First-principles data

Q: What does r²SCAN give for Ti substituting for Sc at the Σ5 (310)[001] symmetric tilt grain boundary in L12 Al3Sc (1.89 solute atoms per nm²)?
A: The minimum Ti-Al distance is 2.77 Å, the minimum Ti-Sc distance is 3.38 Å and the normal expansion relative to the clean grain boundary is -0.06 Å.